{"compound": "a-InGaO (In:Ga = 1:1)", "system": "In atom (bonded to 5 O at 2.05 to 2.37 Å) (the lower in coupling of 2 such), sample 8, generated by quenching, no defect introduced", "method": "DFT-r2SCAN", "remark": "such values missed their lab check, which had only other elements; a learned potential made the glass", "quadrupole coupling constant C_Q of ¹¹⁵In [MHz]": -260, "η (EFG)": 0.72}
{"compound": "a-InZnO (In:Zn = 2:1)", "system": "In atom (bonded to 5 O; to 6 O without the defect; 2.60 Å from the defect) at an O vacancy (charge +2; the missing O was bonded to 3 In and 1 Zn; nearest metals Zn at 2.0 Å, In at 2.4 Å, In at 2.5 Å, In at 2.6 Å and In at 3.3 Å)", "method": "HSE06 on r²SCAN geometries", "remark": "such values missed their lab check, which had only other elements; a learned potential made the glass", "quadrupole coupling constant C_Q of ¹¹⁵In [MHz]": 388}
{"compound": "amorphous In-Ga-Zn-O (In:Ga:Zn = 2:1:2)", "system": "In atom (bonded to 5 O; 3.11 Å from the defect) at an O vacancy holding one H (charge +1; as H on metal; the missing O was bonded to 2 Ga and 1 Zn; nearest metals Ga at 1.7 Å, Zn at 2.1 Å, Ga at 2.8 Å, Zn at 2.9 Å and In at 3.4 Å)", "method": "LAK on r²SCAN geometries", "remark": "such values missed their lab check, which had only other elements; a learned potential made the glass; includes a lasting rearrangement of the glass", "quadrupole coupling constant C_Q of ¹¹⁵In [MHz]": -137}
{"compound": "a-InGaZnO4 (cooling rate 3 K/ps)", "system": "In atom (bonded to 6 O; 3.37 Å from the defect) at interstitial H (charge +1; as a hydroxyl; nearest metals Ga at 2.5 Å, In at 2.7 Å, Ga at 2.9 Å, In at 3.1 Å and Zn at 3.1 Å)", "method": "HSE06 on r²SCAN geometries", "remark": "such values missed their lab check, which had only other elements; a learned potential made the glass", "quadrupole coupling constant C_Q of ¹¹⁵In [MHz]": -240}
{"compound": "amorphous In-Ga-Zn-O (In:Ga:Zn = 10:1:1)", "system": "In atom (bonded to 5 O; to 6 O without the defect; 2.35 Å from the defect) at an O vacancy (charge +2; the missing O was bonded to 2 In and 2 Zn; nearest metals Zn at 2.2 Å, In at 2.3 Å, In at 2.5 Å, Zn at 2.5 Å and In at 3.4 Å)", "method": "LAK on r²SCAN geometries", "remark": "such values missed their lab check, which had only other elements; a learned potential made the glass", "quadrupole coupling constant C_Q of ¹¹⁵In [MHz]": 242}
{"compound": "amorphous In-Ga-Zn oxide (In:Ga:Zn = 3:2:1)", "system": "In atom (bonded to 4 O; to 5 O without the defect; 2.46 Å from the defect) at an O vacancy (charge +2; the missing O was bonded to 4 In; nearest metals In at 2.3 Å, In at 2.5 Å, In at 2.6 Å, In at 2.9 Å and In at 3.2 Å)", "method": "LAK on r²SCAN geometries", "remark": "such values missed their lab check, which had only other elements; a learned potential made the glass", "quadrupole coupling constant C_Q of ¹¹⁵In [MHz]": -268}
{"compound": "amorphous In-Ga-Zn oxide (In:Ga:Zn = 2:3:1)", "system": "In atom (bonded to 5 O; 1.96 Å from the defect) at an O vacancy (charge +2; the missing O was bonded to 4 In; nearest metals In at 2.0 Å, In at 2.3 Å, In at 2.3 Å, In at 2.4 Å and Ga at 3.8 Å)", "method": "DFT-r2SCAN", "remark": "such values missed their lab check, which had only other elements; a learned potential made the glass; includes a lasting rearrangement of the glass; the sign means little, as η is near 1", "quadrupole coupling constant C_Q of ¹¹⁵In [MHz]": -143, "η (EFG)": 0.99}
{"compound": "amorphous In-Zn oxide (In:Zn = 5:1)", "system": "In atom (bonded to 4 O; 3.95 Å from the defect) at interstitial H (charge -1; as H on metal; nearest metals In at 1.8 Å, In at 2.3 Å, In at 2.4 Å, In at 3.6 Å and In at 3.7 Å)", "method": "DFT-r2SCAN", "remark": "such values missed their lab check, which had only other elements; a learned potential made the glass; usually not the lowest form at this charge; includes a lasting rearrangement of the glass", "quadrupole coupling constant C_Q of ¹¹⁵In [MHz]": 238, "η (EFG)": 0.80}
{"compound": "amorphous In2O3", "system": "In atom (bonded to 6 O; 2.90 Å from the defect) at two interstitial H from a split H2 (charge 0; as one H on metal and a hydroxyl; the metals nearest to either H are In at 1.7 Å, In at 2.7 Å, In at 2.8 Å, In at 2.9 Å and In at 3.2 Å)", "method": "DFT-r2SCAN", "remark": "such values missed their lab check, which had only other elements; a learned potential made the glass; includes a lasting rearrangement of the glass", "quadrupole coupling constant C_Q of ¹¹⁵In [MHz]": 157, "η (EFG)": 0.74}
{"compound": "a-InGaO (In:Ga = 2:1)", "system": "In atom (with a share of the trapped electrons; neighbours O at 2.13, 2.19, 2.21 and 2.39 Å; nearest metal Ga at 2.86 Å; 1.9 Å from the defect) at an O vacancy (charge 0; the missing O was bonded to 2 In and 1 Ga; nearest metals Ga at 1.6 Å, In at 1.9 Å, In at 2.6 Å, Ga at 3.1 Å and In at 3.6 Å)", "method": "HSE06 on r²SCAN geometries", "remark": "such values missed their lab check, which had only other elements; a learned potential made the glass; the sign means little, as η is near 1", "quadrupole coupling constant C_Q of ¹¹⁵In [MHz]": -222, "η (EFG)": 0.90}
{"compound": "amorphous In-Ga oxide (In:Ga = 3:1)", "system": "In atom (neighbours O at 2.09, 2.14, 2.20, 2.28 and 2.51 Å; H at 1.86 Å; nearest metal In at 3.06 Å; 1.86 Å from the defect) at an O vacancy holding one H (charge +1; as H on metal; the missing O was bonded to 3 In and 1 Ga; nearest metals In at 2.0 Å, In at 2.4 Å, Ga at 2.5 Å, In at 2.6 Å and In at 2.8 Å)", "method": "LAK on r²SCAN geometries", "remark": "such values missed their lab check, which had only other elements; a learned potential made the glass; includes a lasting rearrangement of the glass", "quadrupole coupling constant C_Q of ¹¹⁵In [MHz]": 231, "η (EFG)": 0.53}
{"compound": "amorphous In-Ga-Zn-O (In:Ga:Zn = 3:1:1)", "system": "In atom (bonded to 6 O; 3.52 Å from the defect) at an O vacancy holding one H (charge -1; as H on metal; the missing O was bonded to 2 In and 2 Zn; nearest metals Zn at 1.7 Å, In at 2.2 Å, Zn at 2.3 Å, In at 2.6 Å and Zn at 3.7 Å)", "method": "HSE06 on r²SCAN geometries", "remark": "such values missed their lab check, which had only other elements; a learned potential made the glass; it may ionize in a larger cell; metals trap two of the electrons, and in HSE06 such forms are almost never as stable as charge +1; the sign means little, as η is near 1", "quadrupole coupling constant C_Q of ¹¹⁵In [MHz]": 189}
{"compound": "amorphous In-Ga-Zn-O (In:Ga:Zn = 4:1:1)", "system": "In atom (bonded to 6 O at 2.11 to 2.54 Å), sample 7, generated by quenching, no defect introduced", "method": "HSE06 on r²SCAN geometries", "remark": "such values missed their lab check, which had only other elements; a learned potential made the glass", "quadrupole coupling constant C_Q of ¹¹⁵In [MHz]": 185}